Simulation summary

Task: estimate the transition-state theory on r2SCAN+rVV10 (no better than guessing on published processes) result for the initial uptake of trichloro(cyclopentadienyl)hafnium after the inhibitor (dimethylamino)trimethylsilane (100 Pa; a layer with a one-molecule gap in each cell wherever it stays) on pristine Cu(111) compared to a-SiO₂ with a surface OH density of 4.1 per nm² (precursor at 10 Pa) (remark: this method missed its lab check on sticking probabilities; first steps on ideal surfaces, not a film's selectivity; one patch of a glass that a learned potential made; the limits are for a further step that takes 1 s or no time; the slab has a lower form; this approach missed its lab check on selectivity; uptake on SiO2 may be too high).
Answer: lower limit of log10 r_uptake(Cu(111)) − log10 r_uptake(SiO₂) at 150 °C 3.2, lower limit of log10 r_uptake(Cu(111)) − log10 r_uptake(SiO₂) at 250 °C 0.3, upper end of the range of log10(rate on Cu(111) / rate on SiO₂) for uptake at 150 °C 6.0 and upper end of the range of log10(rate on Cu(111) / rate on SiO₂) for uptake at 250 °C 6.0